First-principles data

compound; system; method; remark; result
α-AlF3(11-20); ligand transfer F* + Si(CH3)4 → CH3* + SiF(CH3)3, which hands CH3 to a top Al atom (originally bonded to 5 F), 1.39 nm² cell; rev-vdW-DF2//r2SCAN+rVV10; "r2SCAN+rVV10 missed its lab check on barriers; a more strongly bound state lies off this path"; effective activation energy E_a,eff (largest uphill climb from any state to a later one, desorption included) 1.07 eV
outward diffusion of F at the Sc-terminated ScSi(010) surface; axes c < a < b, the most weakly bound atom of an adsorbed layer of 5.2 F atoms/nm² (3 per cell), with the others left on the surface, from its most stable site up to 2.15 Å deep to that on the surface; RPBE on rescaled rev-vdW-DF2 geometries; "not checked against measurements; a lower route may have been missed; the saddle leads to a state with another adatom moved"; effective barrier for the overall process, ZPE not included 0.13 eV